Calculated properties

When Co segregated at the Σ9 (221)[1-10] symmetric tilt grain boundary in fcc Cu (area per solute atom of 0.77 nm²) is calculated with DFT (r2SCAN) (remark: this method missed its lab check), the segregation energy at the most stable site, relative to a substitutional site in bulk Cu (negative = favorable segregation) is 0.00 eV.